First-principles data

Task: estimate the TASK result for Nb5Te(0 1 0) [Cmmm, #65] (13.7 Å thick film).
Answer: computed band gap 0.00 eV

Q: What does HSE06 give for AcCN2F(0 1 0) [P21/m, #11] (12.3 Å thick film)?
A: The computed band gap is 4.32 eV.

Task: estimate the HSE06+D3 result for ZrHf2S3Se3 [P31m, #157].
Answer: computed band gap 1.38 eV

Q: What does LDA give for MgSc2In [C2/m]?
A: The computed band gap is 0.00 eV.